Calculated properties

At the r2SCAN+rVV10 level, the reaction Ru(dmbd)(CO)3 → RuC9H10O3* (in which its C bonds to the surface's O; Ru(dmbd)(CO)3 = tricarbonyl(2,3-dimethylbutadiene)ruthenium) on a-InGaZnO4 with a surface OH coverage of 6.9 per nm² (surface cell area 1.16 nm²) (remark: one patch of a glass that a learned potential made; the slab has a lower form) shows a q_Bader of the reacting Ga atom at the transition state of 1.93 e and a q_Bader of the reacting C atom at the transition state of 1.12 e.